Simulation summary

Within DFT (r2SCAN), tetragonal ScCoIr2B (P4/mmm) is found to have a mean Bader charge (Sc) of 1.71 e, a mean Bader charge (Co) of 0.18 e, a mean Bader charge (Ir) of -0.88 e and a mean Bader charge (B) of -0.13 e.

C18H16BNO4 (Cc) was studied in r2SCAN+rVV10, where its electrons per atom (filled shells, O 2p) equals 4.7, its band centre from the valence band top (filled shells, O 2p) equals -4.89 eV, its electrons per atom (filled shells, N 2p) equals 3.2 and its band centre from the valence band top (filled shells, N 2p) equals -7.38 eV.

monoclinic AgTi6S12 (C2/m) was studied in DFT (r2SCAN), where its bulk modulus equals 39 GPa.

Within r2SCAN+U, triclinic Na2Co(SeO4)2·2H2O (P-1) is found to have a shear modulus of 24.6 GPa, a Young's modulus of 63.0 GPa, a Poisson ratio of 0.28, a density of 3.46 g/cm³, a hydrostatic bulk modulus of 46.9 GPa and a universal anisotropy index of 0.65.